At the HSE06 on r²SCAN geometries level, an In atom (with a share of the trapped electrons; neighbours O at 2.12, 2.12, 2.23, 2.33 and 2.64 Å; nearest metal In at 2.78 Å; 3.52 Å from the defect) at interstitial H (charge -1; as a hydroxyl; nearest metals Zn at 2.5 Å, Ga at 2.5 Å, Zn at 2.5 Å, In at 2.6 Å and In at 2.8 Å) in amorphous In-Ga-Zn-O (In:Ga:Zn = 3:1:1) (remark: such values missed their lab check, which had only other elements; a learned potential made the glass; it may ionize in a larger cell; metals trap two of the electrons, and in HSE06 such forms are almost never as stable as charge +1; includes a lasting rearrangement of the glass) shows a ¹¹⁵In NMR quadrupolar coupling parameter C_Q of -273 MHz and a ηQ of 0.35.

According to HSE06 on r²SCAN geometries, an In atom (bonded to 5 O; 3.00 Å from the defect) at interstitial H (charge -1; as H on metal; nearest metals Ga at 1.5 Å, Zn at 2.7 Å, Ga at 2.8 Å, Ga at 3.0 Å and In at 3.0 Å) in a-InGaZnO4 (low density, 5.24 g/cc) (remark: such values missed their lab check, which had only other elements; a learned potential made the glass; usually not the lowest form at this charge) has a ¹¹⁵In NMR quadrupolar coupling parameter C_Q of 391 MHz.

According to LAK on r²SCAN geometries, an In atom (bonded to 5 O; 2.70 Å from the defect) at interstitial H (charge -1; as a hydroxyl; nearest metals In at 2.7 Å, In at 2.7 Å, In at 2.7 Å, Ga at 2.8 Å and In at 3.2 Å) in amorphous ternary oxide containing indium and gallium in a mole ratio of 3 to 1 (remark: such values missed their lab check, which had only other elements; a learned potential made the glass; metals trap two of the electrons, and in HSE06 such forms are almost never as stable as charge +1; includes a lasting rearrangement of the glass) has a ¹¹⁵In NMR quadrupolar coupling parameter C_Q of 129 MHz.

At the LAK on r²SCAN geometries level, an In atom (bonded to 4 O and 1 H; to 5 O without the defect; 1.82 Å from the defect) at interstitial H (charge -1; as H on metal; nearest metals Zn at 1.6 Å, In at 1.8 Å, In at 3.0 Å, Ga at 3.2 Å and In at 3.2 Å) in amorphous In-Ga-Zn-O (In:Ga:Zn = 4:1:1) (remark: such values missed their lab check, which had only other elements; a learned potential made the glass; usually not the lowest form at this charge) shows a ¹¹⁵In NMR quadrupolar coupling parameter C_Q of -346 MHz.

According to r²SCAN, an In atom (bonded to 5 O; to 6 O without the defect; 2.42 Å from the defect) at an O vacancy (charge +2; the missing O was bonded to 3 In and 1 Zn; nearest metals In at 2.2 Å, In at 2.2 Å, In at 2.4 Å, Zn at 2.9 Å and In at 3.6 Å) in amorphous In-Ga-Zn-O (In:Ga:Zn = 2:1:1) (remark: such values missed their lab check, which had only other elements; a learned potential made the glass; includes a lasting rearrangement of the glass) has a ¹¹⁵In NMR quadrupolar coupling parameter C_Q of 323 MHz and a ηQ of 0.49.

According to r²SCAN, an In atom (bonded to 6 O at 2.10 to 2.49 Å) in amorphous ternary oxide containing indium and zinc in a mole ratio of 1 to 1 (undefected host, quenched structure no. 3) (remark: such values missed their lab check, which had only other elements; a learned potential made the glass) has a ¹¹⁵In NMR quadrupolar coupling parameter C_Q of -224 MHz and a ηQ of 0.76.

According to LAK on r²SCAN geometries, an In atom (bonded to 5 O at 1.99 to 2.28 Å) in amorphous ternary oxide containing indium and zinc in a mole ratio of 5 to 1 (undefected host, quenched structure no. 1) (remark: such values missed their lab check, which had only other elements; a learned potential made the glass; the sign means little, as η is near 1) has a ¹¹⁵In NMR quadrupolar coupling parameter C_Q of 286 MHz.

According to LAK on r²SCAN geometries, an In atom (bonded to 6 O; 3.54 Å from the defect) at an O vacancy holding one H (charge -1; as H on metal; the missing O was bonded to 3 In; nearest metals In at 2.1 Å, In at 2.4 Å, In at 2.5 Å, In at 3.2 Å and In at 3.6 Å) in a-In2O3 (remark: such values missed their lab check, which had only other elements; a learned potential made the glass; it may ionize in a larger cell; metals trap two of the electrons, and in HSE06 such forms are almost never as stable as charge +1; includes a lasting rearrangement of the glass) has a ¹¹⁵In NMR quadrupolar coupling parameter C_Q of 100 MHz.

At the r²SCAN level, an In atom (bonded to 6 O; 3.98 Å from the defect) at an O vacancy (charge +2; the missing O was bonded to 1 In, 1 Ga and 2 Zn; nearest metals Zn at 2.3 Å, In at 2.7 Å, Zn at 2.7 Å, Ga at 2.9 Å and Ga at 3.3 Å) in amorphous In-Ga-Zn oxide (In:Ga:Zn = 3:1:2) (remark: such values missed their lab check, which had only other elements; a learned potential made the glass) shows a ¹¹⁵In NMR quadrupolar coupling parameter C_Q of 307 MHz and a ηQ of 0.76.

According to r²SCAN, an In atom (bonded to 6 O; 2.74 Å from the defect) at interstitial H (charge +1; as a hydroxyl; nearest metals Zn at 2.5 Å, In at 2.5 Å, Ga at 2.5 Å, Zn at 2.6 Å and In at 2.7 Å) in amorphous In-Ga-Zn oxide (In:Ga:Zn = 1:3:2) (remark: such values missed their lab check, which had only other elements; a learned potential made the glass) has a ¹¹⁵In NMR quadrupolar coupling parameter C_Q of -199 MHz and a ηQ of 0.74.

At the r²SCAN level, an In atom (bonded to 5 O; 3.92 Å from the defect) at an O vacancy (charge 0; the missing O was bonded to 3 In and 1 Zn; nearest metals In at 1.7 Å, In at 1.8 Å, In at 2.7 Å, Zn at 2.7 Å and In at 3.6 Å) in amorphous In-Ga-Zn-O (In:Ga:Zn = 5:1:3) (remark: such values missed their lab check, which had only other elements; a learned potential made the glass) shows a ¹¹⁵In NMR quadrupolar coupling parameter C_Q of -122 MHz and a ηQ of 0.87.

According to r²SCAN, an In atom (bonded to 5 O; to 4 O without the defect; 3.19 Å from the defect) at an O vacancy holding two H (charge +2; as one H on metal and a hydroxyl; the missing O was bonded to 3 In; nearest metals In at 1.8 Å, In at 2.3 Å, In at 2.3 Å, In at 3.2 Å and In at 3.6 Å) in amorphous In-Ga-Zn-O (In:Ga:Zn = 10:1:1) (remark: such values missed their lab check, which had only other elements; a learned potential made the glass) has a ¹¹⁵In NMR quadrupolar coupling parameter C_Q of 202 MHz and a ηQ of 0.46.

At the r²SCAN level, an In atom (bonded to 5 O; 3.93 Å from the defect) at an O vacancy (charge 0; the missing O was bonded to 1 In, 1 Ga and 2 Zn; nearest metals Zn at 1.8 Å, Ga at 2.1 Å, In at 2.5 Å, Zn at 2.6 Å and Zn at 2.9 Å) in amorphous In-Ga-Zn-O (In:Ga:Zn = 1:1:2) (remark: such values missed their lab check, which had only other elements; a learned potential made the glass) shows a ¹¹⁵In NMR quadrupolar coupling parameter C_Q of -250 MHz and a ηQ of 0.80.

At the LAK on r²SCAN geometries level, an In atom (bonded to 6 O; 3.88 Å from the defect) at an O vacancy holding two H (charge 0; as two H on metals; the missing O was bonded to 1 In and 2 Ga; nearest metals Ga at 1.8 Å, In at 2.1 Å, Ga at 2.9 Å, Ga at 3.0 Å and Ga at 3.3 Å) in amorphous In-Ga oxide (In:Ga = 1:1) (remark: such values missed their lab check, which had only other elements; a learned potential made the glass; includes a lasting rearrangement of the glass) shows a ¹¹⁵In NMR quadrupolar coupling parameter C_Q of -237 MHz.

At the LAK on r²SCAN geometries level, an In atom (bonded to 5 O at 2.08 to 2.19 Å) in amorphous In-Zn oxide (In:Zn = 1:3) (defect-free, quenched sample 1) (remark: such values missed their lab check, which had only other elements; a learned potential made the glass) shows a ¹¹⁵In NMR quadrupolar coupling parameter C_Q of 226 MHz.

At the r²SCAN with semicore states level, an In atom (bonded to 4 O at 2.05 to 2.10 Å) in amorphous In-Ga-Zn-O (In:Ga:Zn = 5:1:6) (undefected host, quenched structure no. 2) (remark: such values missed their lab check, which had only other elements; a learned potential made the glass) shows a ¹¹⁵In NMR quadrupolar coupling parameter C_Q of 177 MHz.

At the r²SCAN level, an In atom (bonded to 5 O; 3.88 Å from the defect) at an O vacancy holding one H (charge +1; as H on metal; the missing O was bonded to 1 In, 1 Ga and 1 Zn; nearest metals Ga at 1.7 Å, Zn at 1.9 Å, In at 2.9 Å, Zn at 3.5 Å and Ga at 3.5 Å) in amorphous In-Ga-Zn-O (In:Ga:Zn = 1:2:1) (remark: such values missed their lab check, which had only other elements; a learned potential made the glass; includes a lasting rearrangement of the glass) shows a ¹¹⁵In NMR quadrupolar coupling parameter C_Q of 226 MHz and a ηQ of 0.70.

At the r²SCAN level, an In atom (neighbours O at 2.17, 2.23, 2.23, 2.25 and 2.29 Å; H at 1.86 Å; nearest metal In at 3.19 Å; 1.86 Å from the defect) at an O vacancy holding two H (charge 0; as two H on metals; the missing O was bonded to 4 In; nearest metals In at 2.1 Å, In at 2.2 Å, In at 2.6 Å, In at 2.6 Å and In at 3.5 Å) in amorphous In-Ga oxide (In:Ga = 2:1) (remark: such values missed their lab check, which had only other elements; a learned potential made the glass) shows a ¹¹⁵In NMR quadrupolar coupling parameter C_Q of 132 MHz and a ηQ of 0.65.

At the LAK on r²SCAN geometries level, an In atom (bonded to 6 O; 2.74 Å from the defect) (the higher in coupling of 2 such) at interstitial H (charge -1; as a hydroxyl; nearest metals Zn at 2.4 Å, Ga at 2.5 Å, In at 2.7 Å, In at 2.7 Å and In at 2.7 Å) in amorphous In-Ga-Zn-O (In:Ga:Zn = 2:1:3) (remark: such values missed their lab check, which had only other elements; a learned potential made the glass; metals trap two of the electrons, and in HSE06 such forms are almost never as stable as charge +1; includes a lasting rearrangement of the glass) shows a ¹¹⁵In NMR quadrupolar coupling parameter C_Q of 114 MHz.

At the r²SCAN level, an In atom (bonded to 5 O; 3.57 Å from the defect) at an O vacancy holding two H (charge +2; as one H on metal and a hydroxyl; the missing O was bonded to 2 In and 2 Ga; nearest metals Ga at 1.8 Å, Ga at 2.2 Å, In at 2.4 Å, In at 2.5 Å and Zn at 3.5 Å) in amorphous In-Ga-Zn-O (In:Ga:Zn = 4:2:3) (remark: such values missed their lab check, which had only other elements; a learned potential made the glass) shows a ¹¹⁵In NMR quadrupolar coupling parameter C_Q of -159 MHz and a ηQ of 0.45.

At the r²SCAN level, an In atom (bonded to 6 O at 2.08 to 2.61 Å) in amorphous In-Ga-Zn-O (In:Ga:Zn = 2:2:1) (undefected host, quenched structure no. 8) (remark: such values missed their lab check, which had only other elements; a learned potential made the glass) shows a ¹¹⁵In NMR quadrupolar coupling parameter C_Q of -204 MHz and a ηQ of 0.89.

According to LAK on r²SCAN geometries, an In atom (bonded to 5 O; 3.14 Å from the defect) at an O vacancy holding two H (charge +2; as one H on metal and a hydroxyl; the missing O was bonded to 1 In and 2 Ga; nearest metals Ga at 1.8 Å, In at 2.1 Å, Ga at 2.2 Å, In at 3.3 Å and Ga at 3.6 Å) in amorphous In-Ga oxide (In:Ga = 1:2) (remark: such values missed their lab check, which had only other elements; a learned potential made the glass; the structure isn't a minimum in HSE06) has a ¹¹⁵In NMR quadrupolar coupling parameter C_Q of -211 MHz.

According to LAK on r²SCAN geometries, an In atom (bonded to 6 O at 2.00 to 2.41 Å) in amorphous In-Ga-Zn-O (In:Ga:Zn = 3:2:1) (undefected host, quenched structure no. 1) (remark: such values missed their lab check, which had only other elements; a learned potential made the glass; the sign means little, as η is near 1) has a ¹¹⁵In NMR quadrupolar coupling parameter C_Q of 161 MHz.

According to r²SCAN, an In atom (with a share of the trapped electrons; neighbours O at 2.07, 2.14 and 2.23 Å; nearest metal Zn at 2.59 Å; 2.91 Å from the defect) at interstitial H (charge -1; as a hydroxyl; nearest metals Zn at 2.4 Å, Zn at 2.7 Å, In at 2.7 Å, In at 2.7 Å and In at 2.8 Å) in amorphous In-Ga-Zn-O (In:Ga:Zn = 1:3:6) (remark: such values missed their lab check, which had only other elements; a learned potential made the glass; metals trap two of the electrons, and in HSE06 such forms are almost never as stable as charge +1; includes a lasting rearrangement of the glass) has a ¹¹⁵In NMR quadrupolar coupling parameter C_Q of 297 MHz and a ηQ of 0.74.